As1 O7 Sb1 Si1 (P63), +2.4% biaxial strain in the (11-20) plane, other dimensions held / HSE06@PBE / theoretical lowest direct band-gap energy E_dir 3.577 eV